Simulation summary

compound & symmetry & case & functional & largest displacement of a host atom [Å] \\
\hline
ordered Mg0.4Hg0.4Zn0.2Te & Cm & neutral Mg self-interstitial, 30-atom simulation cell & PBEsol & 2.666 \\
ordered Ge0.875Si0.125 & P3m1 & neutral F interstitial, 32-atom simulation cell & PBEsol & 0.016 \\
In2 N1 P1 & R3m & neutral In vacancy (next to 1 N), 28-atom simulation cell & PBEsol & 1.482 \\
Al1 Sb1 & P1 & neutral H interstitial, 30-atom simulation cell & PBEsol & 0.289 \\
delafossite LaCuO2 & - & neutral Cu self-interstitial, biaxially strained by -1.5% in the (0001) plane (ordered-cell indices), supercell of 28 atoms & PBE & 0.149 \\
In2SbAs & P-4m2 & neutral As interstitial, 32-atom cell & PBE & 1.290 \\
Bi1 Mg3 Sb1 & P3m1 & neutral O interstitial, 45-atom supercell at -0.8% (0001) epitaxial strain & PBEsol & 0.838 \\
Cu2 Ga1 O4 Sc1 & P-3m1 & neutral Ga self-interstitial, 32-atom simulation cell & PBE & 1.685 \\
InGaNAs & R3m & neutral As interstitial, 28-atom cell & PBE & 0.957 \\
As3 Ga2 In1 & Pm & neutral O interstitial, 24-atom simulation cell & r²SCAN & 0.430 \\
B2 Fe1 Ni1 & Amm2 & neutral B vacancy (site 2 of 2), 24-atom simulation cell & PBEsol & 0.069 \\
Mg1 O3 Zn2 & Cm & neutral O self-interstitial, 36-atom simulation cell & r²SCAN & 0.770 \\